## tetragonal zircon VBiO₄ (space group No. 141), Bi-site In, 1/8 substitution
HSE06 hybrid DFT results
substitution energy: -0.2 eV

## Pt₄RhV₅ (space group No. 123), (110) slab, film 7.6 angstroms in thickness
HSE12s results
workfunction: 4.7 eV